Calculated properties

Compound  Case  Functional  Remark  Result
β-Si3N4 (0001) surface without adsorbates  Si atom (in C4H9Si; bonded to 4 C) of reacted SiMe4 (split into C4H9Si (on Si) and 3 × H (on N)), coverage = 0.67/nm2  PBEsol ΔSCF on r2SCAN+rVV10 geometries  not checked against measurements; the surface is metastable, as it has a lower form; other products may be lower  core-level Si 2p3/2 binding-energy shift (relative to Si bonded to 4 C in gaseous SiMe4) 0.49 eV
silanol-terminated SiO2 (α-cristobalite, (101) face) with 4.9 single ≡Si–OH sites per nm²  Si atom (in C5H14OSbSiTe; bonded to 3 C and Te) of the adsorbed product of the step O-Sb(OEt)2* + Te(SiMe3)2 → O-Sb(OEt)(Te(SiMe3))* + SiMe3(OEt) (earlier: Sb(OEt)3 binds at O-H and loses OEt as EtOH), coverage = 0.61/nm2  PBEsol ΔSCF on r2SCAN+rVV10 geometries  not checked against measurements; the product may have lower forms; less sure, as electrons probably drifted into a level that the hole pulls down  core-level Si 2p3/2 binding-energy shift (relative to Si bonded to 3 C and Te in gaseous Te(SiMe3)2) 0.07 eV
bare (0001) surface of α-Al2O3  Si atom (bonded to 2 H and 2 N, and to O of the surface) of intact adsorbed SiH2(NMe2)2, coverage = 0.73/nm2  PBEsol ΔSCF on r2SCAN+rVV10 geometries  not checked against measurements; partly dissociated, with a bond stretched by over 18%; a bond of the surface opens  core-level Si 2p3/2 binding-energy shift (relative to Si bonded to 2 H and 2 N in gaseous SiH2(NMe2)2) 0.19 eV